r2SCAN gives a lanthanum substitutional on scandium in cubic scandia (lattice site of multiplicity 8 and Wyckoff letter a, bonded to 6 O, bond lengths averaging 2.12 Å) a nearest-neighbour distance dNN of La (neighbour: O), charge +2 of 2.30 Å and an off-center distance of the La dopant, charge state +2 of 0.08 Å.